* Ag2GaBSe3S in P1, No. 1: PET-OMAD-S (machine-learned potential) bulk modulus K 62 GPa
* Zr2MoCu in P4/mmm, No. 123: DFT (PBEsol) bulk modulus K 139 GPa
* TaNbAsP in Pc: DFT (PBEsol) bulk modulus K 197 GPa
* ScSeO3Cl in P2_1/m, No. 11: SevenNet-l3i5 (machine-learned potential) bulk modulus K 50 GPa